Calculated properties

When rhombohedral B1 In1 Sb2 [R3m, #160] is calculated with r2SCAN, the density of states within about 0.2 eV of the Fermi level is 0.289 states/eV per atom.
When tetragonal In1 Te1 Zr1 [P4/nmm, #129] is calculated with r2SCAN, the resistivity times mean free path, ρλ (along c) is 669.3 10⁻¹⁶ Ω m².
When hexagonal Ag1 F2 K1 [P6_3/mmc, #194] (+3% biaxial strain in the (11-20) plane, other dimensions held) is calculated with r2SCAN+D3(BJ) (remark: without LO-TO splitting), the top optical phonon is 332 cm⁻¹.
When HfCu3S4 [P-43m] is calculated with HSE06, the lowest optical phonon at the zone centre (negative if imaginary) is 56.63 cm⁻¹.
When orthorhombic Be1 Cd1 Se1 Te1 [Pmm2, #25] (+0.5% uniaxial strain along [001]) is calculated with PBEsol0, the calculated smallest direct gap is 2.391 eV.
When orthorhombic In1 Mn1 N1 O1 [Pmc2_1, #26] is calculated with r2SCAN (remark: not the ground state), the calculated band gap is 0.00 eV.
When tetragonal C1 La1 Sn1 [P4/nmm, #129] is calculated with PBEsol, the density of states within about 0.2 eV of the Fermi level is 0.638 states/eV per atom, the Drude plasma energy (mean over directions) is 5.100 eV, the Drude plasma energy (in the basal plane) is 5.854 eV, the Drude plasma energy (along c) is 3.079 eV, the resistivity times mean free path, ρλ (mean over directions) is 12.23 10⁻¹⁶ Ω m² and the resistivity times mean free path, ρλ (in the basal plane) is 9.619 10⁻¹⁶ Ω m².
When YTe [P4/nmm] is calculated with LDA, the density of states within about 0.2 eV of the Fermi level is 0.501 states/eV per atom and the mean Fermi velocity is 5.859 10⁵ m/s.
When CaBeZnTe3 [P3m1] is calculated with r2SCAN, the density is 4.482 g/cm³, the mean distance to the nearest neighbour is 2.621 Å, the lattice constant a is 4.322 Å, the lattice constant c is 11.39 Å and the mean distance from the Ca site to its 4 nearest neighbours is 2.981 Å.
We ran LDA on tetragonal Ge2 Sn1 Te2 Ti1 [P4mm, #99] (+2.4% uniaxial strain along [001], other dimensions held) (remark: without LO-TO splitting) and found that its top optical phonon is 206 cm⁻¹.
When LaPdZn2Al [Imm2] is calculated with MACE-MPA-0 (machine-learned potential), the volume is 20.0 Å³ per atom.
We ran r2SCAN on triclinic Mg2 O7 V2 [P-1, #2] (-0.8% uniaxial strain along [100]) and found that its lowest optical phonon at the zone centre (negative if imaginary) is 69.84 cm⁻¹, its mean electronic relative permittivity is 3.754 and its long-wavelength refractive index (mean over directions) is 1.938.
We ran PET-OMAD-S (machine-learned potential) on LaAl2Si2 [P-3m1] and found that its energy of formation is -0.40 eV per atom.
When cubic Ag1 Cs2 F6 Pb1 [Fm-3m, #225] is calculated with HSE06, the volume is 20.2 Å³ per atom.
We ran HSE06 on trigonal Al1 Dy1 Mg1 Pb2 [P3m1, #156] and found that its volume is 28.4 Å³ per atom.
We ran PBEsol on RbH2PO3S [Cm] (remark: without LO-TO splitting) and found that its top optical phonon is 2343 cm⁻¹.